Computed values

1. Ca₂Zn₃S₄Se (I-4m2, No. 119): DFT (r2SCAN) (remark: doubtful) hole mass (harmonic mean over directions) 1.570 m_e
2. chalcopyrite ZnGeAs2 (I-42d): DD-RSH-CAM computed smallest direct gap 1.065 eV [observed: band gap 1.15 eV]
3. AlSnTe₃ (P-31m, No. 162): r2SCAN+rVV10+SOC formation energy -0.27 eV per atom
4. Ti₄ZnC₂Sb (P-6m2, No. 187): vdW-DF2 density of states within about 0.2 eV of the Fermi level 0.653 states/eV per atom
5. RhNiAl₂ (Cm, No. 8): TPSS (remark: doubtful: it includes the strain energy of another functional's geometry) formation energy -0.74 eV per atom
6. CsLiZrF6 (P312): DFT (r2SCAN) static dielectric constant 6.1
7. LuCo₂Ge₂ (I4/mmm, No. 139), +1.5% [001] uniaxial strain: DFT (r2SCAN) lowest optical phonon at the zone centre (negative if imaginary) 101.5 cm⁻¹
8. AlAsSiSe (P3m1, No. 156): PBEsol on HSE06 bands + SOC electron mobility at 300 K (mean over directions) 66.01 cm²/(V s), electron mobility at 300 K (in the basal plane) 55.81 cm²/(V s), electron mobility at 300 K (along c) 86.40 cm²/(V s), hole mobility at 300 K (mean over directions) 164.2 cm²/(V s), hole mobility at 300 K (in the basal plane) 54.61 cm²/(V s), hole mobility at 300 K (along c) 383.3 cm²/(V s)